compound & case & functional & remark & E_B(Zr 3d) − E_B(Zr 3d, perfect crystal) [eV] & initial-state component of the zirconium 3d XPS chemical shift, referenced to the defect-free host [eV] & final-state term of the Zr 3d CLS (referenced to the defect-free bulk) [eV] \\
\hline
baddeleyite (ZrO2) & C atom occupying an O lattice site, charge -2, on the O site with 4 Zr at 2.15 to 2.27 Å, atom: Zr with 6 O at 2.09 to 2.30 Å and 1 C at 2.12 Å, 2.1 Å from the defect & r2SCAN ΔSCF & such values missed their lab check, which had only other elements & -1.50 & -1.12 & -0.38 \\